Simulation summary

crystal; space group; theory; remark; excess enthalpy over a mechanical mixture of P-3m1 MnNiS2O8 and P-3m1 MnPtS2O8 [meV/atom]
Mn2NiPtS4O16; C2/m; LDA+U; doubtful: it includes the strain energy of another functional's geometry; -2.652